* triclinic C14H14N4O6 in P-1, uniaxial strain ε = +3% along [100]: rVV10 lowest zone-center optical phonon frequency (negative if imaginary) 43.19 cm⁻¹
* trigonal Lu2CN2O2 in P-3m1: PBEsol lowest zone-center optical phonon frequency (negative if imaginary) 92.18 cm⁻¹
* orthorhombic TiTa4 in Fmmm: MACE-MPA-0 (machine-learned potential) lowest zone-center optical phonon frequency (negative if imaginary) -42.37 cm⁻¹
* orthorhombic ScGa2AlN4 in Pmm2: PBEsol lowest zone-center optical phonon frequency (negative if imaginary) 138.0 cm⁻¹, mean high-frequency relative permittivity 5.998, onset of the high-absorption region (α ≥ 10/μm) 3.561 eV, optical reflectivity at a wavelength of 589 nm 20.43 %, n at 589 nm 2.649, absorption index k at 589 nm 0.000
* trigonal LaGa2Si2 in P-3m1: PBEsol lowest zone-center optical phonon frequency (negative if imaginary) 85.67 cm⁻¹
* cubic La6InSe8 in Fm-3m: PET-OMat-S (machine-learned potential) lowest zone-center optical phonon frequency (negative if imaginary) 41.76 cm⁻¹
* cubic ZnNi3O4 in Pm-3n: CHGNet 0.3.0 (machine-learned potential) lowest zone-center optical phonon frequency (negative if imaginary) -482.6 cm⁻¹
* MoW3Co8 in P-4m2: PBEsol lowest zone-center optical phonon frequency (negative if imaginary) -64.33 cm⁻¹
* tetragonal Nb7Mo in P4/mmm: PBEsol lowest zone-center optical phonon frequency (negative if imaginary) 32.04 cm⁻¹
* BaRuO4 in I41/amd: SevenNet-l3i5 (machine-learned potential) lowest zone-center optical phonon frequency (negative if imaginary) 63.11 cm⁻¹
* orthorhombic Sc3S4 in Cmmm: PBEsol lowest zone-center optical phonon frequency (negative if imaginary) 136.6 cm⁻¹
* Sr2MgGeN in P21/m: PET-OMat-S (machine-learned potential) lowest zone-center optical phonon frequency (negative if imaginary) 42.49 cm⁻¹
* monoclinic ZnMgAsO4F in C2/c: SevenNet-0 (machine-learned potential) lowest zone-center optical phonon frequency (negative if imaginary) -120.4 cm⁻¹
* tetragonal Ag3GaTe4 in I-42m: PBEsol lowest zone-center optical phonon frequency (negative if imaginary) 36.85 cm⁻¹
* rhombohedral FeMn2TiO6 in R3: r²SCAN lowest zone-center optical phonon frequency (negative if imaginary) -1024 cm⁻¹
* tetragonal Y2P in P4/nmm: PET-MAD-S 1.6 (machine-learned potential) lowest zone-center optical phonon frequency (negative if imaginary) 113.5 cm⁻¹
* monoclinic Na2ScSbTe4 in P2/m: PET-OMat-S (machine-learned potential) lowest zone-center optical phonon frequency (negative if imaginary) 43.76 cm⁻¹
* tetragonal Sr6SiGeO2 in P4/mmm: HSE06 lowest zone-center optical phonon frequency (negative if imaginary) 55.53 cm⁻¹
* tetragonal MgPd6In in P4/mmm: PBEsol lowest zone-center optical phonon frequency (negative if imaginary) 91.83 cm⁻¹
* rhombohedral TaMo6 in R-3m: EAM (force field) lowest zone-center optical phonon frequency (negative if imaginary) 138.7 cm⁻¹
* hexagonal TaRuGe in P-6m2: PBEsol lowest zone-center optical phonon frequency (negative if imaginary) 116.7 cm⁻¹
* orthorhombic Mo3Co3Ru2 in Pmm2: SevenNet-l3i5 (machine-learned potential) lowest zone-center optical phonon frequency (negative if imaginary) -41.59 cm⁻¹
* orthorhombic TiPt3Li2 in Cmmm: PET-OMAD-S (machine-learned potential) lowest zone-center optical phonon frequency (negative if imaginary) 88.81 cm⁻¹
* tetragonal Fr2NaLiSe2 in P-4m2: PBEsol lowest zone-center optical phonon frequency (negative if imaginary) 39.75 cm⁻¹, mean high-frequency relative permittivity 4.753, zero-frequency electronic refractive index (directional average) 2.180